Task: estimate the r²SCAN result for Al on La's site next to interstitial H in hexagonal La2O3 (P-3m1) (charge +1).
Answer: mean Bader charge on 2 La atoms at 4.6 Å from the defect centre 2.11 e